DFT results

When an isolated slab with 2 metal-atom layers built from bulk non-polar Pbcn HfO2 in the (010) orientation (indexed with a = 4.9 Å, b = 5.7 Å, c = 5.2 Å, no adsorbates) is calculated with r2SCAN+rVV10 (remark: the same calculation in HSE06 missed its lab check; the k-mesh can miss a band edge), the ionization energy (IE) from the bulk VBM to the mean vacuum level of the two faces is 7.87 eV.
When a self-supporting (112)-cut sheet of tetragonal anatase (I41/amd) TiO2 made up of 6 layers of cations (double-sided HF adsorption, 1 per side per 29 Å² cell) is calculated with r2SCAN+rVV10 (remark: the same calculation in HSE06 missed its lab check; sensitive to the arrangement of H; the k-mesh can miss a band edge), the ionization energy (IE) from the bulk VBM to the mean vacuum level of the two faces is 8.29 eV.
When a free-standing (110) film of 8 cation layers cut from tetragonal (P42/nmc) ZrO2 (indexed on a 3.6 × 3.6 × 5.2 Å cell, with 2 H2O taken up on each face per 26 Å² cell) is calculated with HSE06 on r2SCAN+rVV10 geometries (remark: not checked against measurements; sensitive to the arrangement of H; the k-mesh can miss a band edge), the two-surface average ionization energy (IE) is 6.73 eV, the depth of the conduction band minimum below the vacuum level, averaged over both faces is 0.99 eV and the calculated energy band gap (counting any surface states) is 5.74 eV.
When a free-standing θ-Al2O3(001) slab (C2/m) with 5 cation layers (indexed with a = 11.8 Å, b = 2.9 Å, c = 5.6 Å, no adsorbates) is calculated with HSE06 on r2SCAN+rVV10 geometries (remark: this method missed its lab check; the k-mesh can miss a band edge), the bulk-referenced ionization potential on the side with the higher vacuum level is 9.35 eV and the bulk-based ionization potential (IP) of the surface with lower E_vac is 9.00 eV.
When an isolated slab with 8 metal-atom layers built from bulk ferroelectric Pca21 Hf0.5Zr0.5O2 in the (101) orientation (c-axis polarization, plane-by-plane Hf/Zr alternation, top and bottom each with 1 × (2 F in place of one O) per 37 Å² cell) is calculated with HSE06 on r2SCAN+rVV10 geometries (remark: this method missed its lab check; it may have no barrier to the lower form; only metastable; the k-mesh can miss a band edge), the E_vac − E_VBM(bulk) at the positive polar surface is 8.24 eV and the ionisation potential from the bulk valence band maximum at the negatively polarised face is 10.23 eV.
When an unsupported (101) nanosheet comprising 6 cationic layers of t-ZrO2 (P42/nmc) (indexed on a 3.6 × 3.6 × 5.2 Å cell, 1×2 cell, bare, doped with 2 Y for Zr and 1 O vacancy per 91 Å² cell, dopants in the outermost cation layer) is calculated with r2SCAN+rVV10 (remark: not checked against measurements; the k-mesh can miss a band edge), the ionisation energy at the face closer to the dopants is 6.90 eV, the ionisation potential of the surface furthest from the dopants is 7.30 eV, the E_vac − E_CBM at the surface near the dopants is 2.45 eV, the electron affinity of the far surface is 2.84 eV and the calculated energy band gap (counting any surface states) is 4.46 eV.
We ran one-shot HSE06 on r2SCAN+rVV10 orbitals and geometries on an isolated ZnO(11-20) slab of 10 cation planes built from the P6_3mc wurtzite phase (double-sided HF adsorption, 1 per side per 29 Å² cell) (remark: not checked against measurements; sensitive to the arrangement of H; the k-mesh can miss a band edge) and found that its two-surface average ionization energy (IE) is 8.21 eV, its depth of the conduction band minimum below the vacuum level, averaged over both faces is 5.34 eV and its calculated energy band gap (counting any surface states) is 2.86 eV.
When a free-standing (-111) slab of monoclinic (P21/c) Hf0.5Zr0.5O2 with 6 cation layers (Hf and Zr in alternate planes, bare, doped with 1 Ge for Hf per 44 Å² cell, dopants in the second cation layer) is calculated with r2SCAN+rVV10 (remark: not checked against measurements; the k-mesh can miss a band edge), the ionisation energy at the face closer to the dopants is 6.74 eV, the ionisation potential of the surface furthest from the dopants is 6.84 eV, the E_vac − E_CBM at the surface near the dopants is 2.80 eV, the electron affinity of the far surface is 2.90 eV and the calculated energy band gap (counting any surface states) is 3.93 eV.